## Cu9Te [P4/nmm, no. 129]
r2SCAN results
energy of formation: 0.01 eV per atom